Simulation summary

surface reaction MoN(PF3)2(ads) → MoN(PF3)(ads) + PF3(ads) on Mo/N-terminated β-Mo2N(001) | rev-vdW-DF2 (remark: the barrier may be too low, as DFT didn't follow the whole path; an earlier saddle may be higher) | transition-state Mo–F bond length for the bond being broken 2.69 Å | ν_imag of the transition state (magnitude, slab frozen) 39 1/cm | net Bader charge of the adsorbate at the transition state -1.10 e | ΔZPE‡ (forward) 0.01 eV